First-principles data

Q: What does HSE06 give for a (100)-oriented surface of monoclinic Pt4CuGa (C2/m) (16.5 Å thick layer)?
A: The computed electronic band gap is 0.00 eV.

Q: What does r2SCAN give for Ni substituting for Pd (13-fold site) in Pd2Bi (P-62m) (1 in 18)?
A: The density of states within about 0.4 eV of the Fermi energy is 0.486 states/eV per atom.